First-principles data

bare amorphous HfO2, recoil ejection of Hf from the surface, kick along the outward normal to the Hf atom, which has 5 Hf-O bonds to the surface and lies 1.85 Å below the highest atom, 1.19 nm² cell at 0 K, one trajectory after a recoil of 19.41 eV, the departing fragment being the kicked atoms with any ligands that hung on them, less any that have broken away
functional: r2SCAN molecular dynamics
remark: may be off, as the trajectory didn't conserve energy well; a learned potential made the glass
local magnetic moment of the ejected fragment (atomic spheres) at 136.15 fs: 0.00 μB
local magnetic moment of the ejected fragment (atomic spheres) at 196.42 fs: 0.00 μB
local magnetic moment of the ejected fragment (atomic spheres) at 253.88 fs: 0.00 μB